Simulation summary

formula & symmetry & case & theory & result \\
\hline
C$_{10}$H$_{24}$N$_{2}$NiO$_{6}$ & No. 5 & - & SCAN & calculated band gap 3.35 eV \\
ZrHg$_{2}$Sb & No. 119 & - & HSE06 hybrid DFT & calculated band gap 0.00 eV \\
WC-type ZrSe & - & - & DFT-LDA & volume 19.0 Å³/atom \\
MoTi$_{2}$C & No. 63 & - & PET-OMat-S (machine-learned potential) & formation energy -0.29 eV/atom \\
Ag7Sn & Fmmm & - & HSE06 hybrid DFT & volume 18.4 Å³/atom \\
InSO3H & P-1, No. 2 & keeping the InSeO3H lattice & DFT (PBEsol) & calculated band gap 1.37 eV \\
YMnRuGe$_{2}$ & No. 119 & - & MS-PBEl & density of states within about 0.2 eV of the Fermi level 0.277 states/eV per atom; spin polarisation near the Fermi level 24.83 %; largest spin moment on one atom 3.005 μB \\
Cu$_{2}$AlBS$_{4}$ & No. 39 & - & SevenNet-0 (machine-learned potential) & formation energy -0.54 eV/atom \\
CsK2Ag3C6 & C2/m, No. 12 & keeping the RbK2Ag3C6 lattice & GW (G0W0 from HSE06) & calculated band gap 4.63 eV \\
CdLa2MnO6 & R-3 & on the lattice of MgLa2MnO6 & PBEsol+DMFT & largest lasting moment of a d shell in the paramagnet 2.892 μB; largest instantaneous moment of a d shell 3.101 μB \\
B$_{6}$As$_{5}$Sb & No. 8 & +1% (001) biaxial strain & r2SCAN meta-GGA & mean electron effective mass 0.29 m_e \\
HfSn$_{2}$SSe$_{5}$ & No. 156 & +0.75% uniaxial deformation along [1$\bar{1}$00] & PET-OMat-S+D3(BJ) (machine-learned potential) & volume 25.0 Å³/atom \\